DFT results

- Ba₃Zn₂As₂O₂ [R3̄m]: r2SCAN meta-GGA magnetic moment 0.00 μB per atom
- In₂Si₂O₇ [C2/m]: HSE06 hybrid DFT calculated band gap 4.75 eV